Computed values

According to HSEsol, trigonal RuNi2Al3 in P-3m1 (-0.75% isotropic strain within the (11-20) plane) has a computed band gap of 0.00 eV.